uncovered Mo(110) surface, reaction H2 → H* + H* (dissociative adsorption), A = 1.12 nm² per surface cell by r2SCAN+rVV10 (remark: not checked against measurements) -> adsorption energy before reaction, E(adsorbed) − E(separated) -0.50 eV, E(product) − E(separated reactants) -1.63 eV
α-quartz SiO2(0001) with 9.7 geminal silanols per nm², etch step (*O)2Si(OH)2 + H2O(g) → (*O)Si(OH)3 + *OH (H2O breaking the Si-O back bond, with a neighbouring group of the surface as the proton's relay), 1.44 nm² cell by rev-vdW-DF2//r2SCAN+rVV10 (remark: not checked against measurements) -> E_ads = E(surface + reactant) − E(surface) − E(reactant) -0.52 eV, energy change on forming the product from the separated reactants 0.95 eV, energy of reaction from isolated reactants to product at the most favorable site sampled 0.15 eV
bare Si(001)-(2×1) surface, biaxial strain +1.5%, reaction GeH4(g) → GeH3* + H* (dissociative adsorption) at the two atoms of one dimer (bare Si and bare Si), A = 2.44 nm² per surface cell by RPBE//r2SCAN+rVV10 (remark: not checked against measurements) -> adsorption energy before reaction, E(adsorbed) − E(separated) 0.07 eV, E(product) − E(separated reactants) -1.82 eV
otherwise H-covered Si(110), reaction SiH3CH3(g) → SiH2CH3* + H* (dissociative adsorption) at two bonded surface atoms (bare Ge and bare Ge), 1.25 nm² cell by rev-vdW-DF2//r2SCAN+rVV10 (remark: not checked against measurements) -> adsorption energy before reaction, E(adsorbed) − E(separated) -0.39 eV, E(product) − E(separated reactants) -1.46 eV